compound	space group	case	method	remark	result	expt.
indium monoselenide (InSe)	R3m, #160	-	PBEsol+D3(BJ)	-	computed smallest direct gap 0.256 eV	smallest direct gap = 1.35 eV (rhombohedral)
Ag5CuSn2	P21/m, #11	substitutional Bi impurity at the Sn site (next to 11 Ag and 1 Cu), 25% Bi-doped	PBEsol	-	lattice constant a 5.994 Å; lattice constant b 4.679 Å; lattice constant c 10.21 Å; mean distance from the doped site to its 12 nearest neighbours 3.008 Å; change in volume per atom 2.409 %	-
F6Na2Ni	Fm-3m, #225	-	PBEsol	-	computed band gap 1.50 eV	-
AsGe5P5Si	Cm, #8	sheet, layer count 1	PBEsol+D3(BJ)	doubtful	ionization potential 5.63 eV	-
Ge5N8Si	R-3m, #166	neutral N vacancy (next to 4 Ge), 28-atom supercell, elemental reference states	SevenNet-l3i5 (machine-learned potential)	-	formation energy 2.00 eV	-
calcium oxide (CaO)	-	(001) film, approximately 14 Å thick, with Sr on the outermost Ca sites	PBE	-	electron affinity 0.52 eV	-
TiWRuCu	P4mm	-	MACE-MPA-0 (machine-learned potential)	-	formation energy 0.01 eV/atom	-
In5N2As3	R3m	(11-20) surface, 7.9 Å film	PBEsol	-	electron affinity 4.51 eV	-